Computed values

1. CaAlSiH (space group No. 156), at T = 300 K: r²SCAN median free path (heat carriers) 23 nm, median speed (heat carriers) 3.2 km/s, median lifetime (heat carriers) 6.6 ps